According to PET-OMat-S (machine-learned potential), Cr2Nb2CN (space group P4mm) (remark: without LO-TO splitting) has a top zone-centre optical mode of 603 1/cm.